Simulation summary

crystal & method & V/N [Å^3/atom] \\
\hline
A15 Mo3Ge & HSE06 & 15 \\